Calculated properties

DFT (PBEsol) gives Li3PSe4 (space group Pmn21) a static ε_r of 7. HSE06 hybrid DFT gives monoclinic ordered Bi₂S₀.₅Se₂.₅ (space group C2/m) (remark: doubtful: it includes the strain energy of another functional's geometry) a formation energy per atom of -0.3 eV per atom.